DFT results

| formula | space group | theory | computed energy gap [eV] |
|---|---|---|---|
| orthorhombic Hf2O6Sn | Cmmm, No. 65 | an optimally tuned hybrid with spin-orbit coupling | 4.88 |